ordered CuIn0.5Al0.5SeS (No. 1) by r²SCAN (remark: signs depend on the cell's orientation) => piezoelectric charge coefficient d21 -0.9 pC/N, piezoelectric charge coefficient d22 -0.4 pC/N, piezoelectric charge coefficient d23 0.7 pC/N, piezoelectric charge coefficient d24 0.3 pC/N, piezoelectric charge coefficient d25 -3.6 pC/N, piezoelectric charge coefficient d26 0.7 pC/N
CaLaPS (No. 160) by r2SCAN+rVV10 and r2SCAN (remark: signs depend on the cell's orientation) => piezoelectric charge coefficient d15 -1.8 pC/N, piezoelectric charge coefficient d22 0.7 pC/N, piezoelectric charge coefficient d31 0.7 pC/N, piezoelectric charge coefficient d33 -0.7 pC/N
CaNbSi2O7 (No. 5) by r2SCAN and HSE06 (remark: signs depend on the cell's orientation) => piezoelectric charge coefficient d14 3.0 pC/N, piezoelectric charge coefficient d16 3.4 pC/N, piezoelectric charge coefficient d21 0.1 pC/N, piezoelectric charge coefficient d22 -1.4 pC/N, piezoelectric charge coefficient d23 -0.3 pC/N, piezoelectric charge coefficient d25 2.2 pC/N
SrBi4Si3O13 (No. 173) by r²SCAN (remark: signs depend on the cell's orientation) => piezoelectric charge coefficient d14 7.9 pC/N, piezoelectric charge coefficient d15 3.5 pC/N, piezoelectric charge coefficient d31 -0.8 pC/N, piezoelectric charge coefficient d33 13.2 pC/N
SrMg2WN4 (Pmn21) by r²SCAN (remark: signs depend on the cell's orientation) => piezoelectric charge coefficient d15 1.7 pC/N, piezoelectric charge coefficient d24 16.4 pC/N, piezoelectric charge coefficient d31 5.6 pC/N, piezoelectric charge coefficient d32 0.1 pC/N, piezoelectric charge coefficient d33 -7.4 pC/N
Ag3FeF8 (No. 1) by PBEsol+U (remark: signs depend on the cell's orientation) => piezoelectric charge coefficient d31 -1.3 pC/N, piezoelectric charge coefficient d32 -0.3 pC/N, piezoelectric charge coefficient d33 1.4 pC/N, piezoelectric charge coefficient d34 1.9 pC/N, piezoelectric charge coefficient d35 -0.6 pC/N, piezoelectric charge coefficient d36 -1.7 pC/N
ordered ZnSe0.2S0.8 (No. 156) by r²SCAN (remark: signs depend on the cell's orientation) => piezoelectric charge coefficient d15 3.2 pC/N, piezoelectric charge coefficient d22 -0.4 pC/N, piezoelectric charge coefficient d31 1.1 pC/N, piezoelectric charge coefficient d33 -1.7 pC/N
AgInGeS4 (No. 82) by r²SCAN (remark: signs depend on the cell's orientation) => piezoelectric charge coefficient d14 9.4 pC/N, piezoelectric charge coefficient d15 -1.7 pC/N, piezoelectric charge coefficient d31 -3.3 pC/N, piezoelectric charge coefficient d36 6.5 pC/N